[ωB97M-V//ωB97X-D3(BJ)] gas-phase dissociative ionization e⁻ + SiMe(SH) → Si(SH) + CH3⁺ + 2 e⁻ (remark: not checked against measurements): thermochemical threshold energy at 0 K = 12.88 eV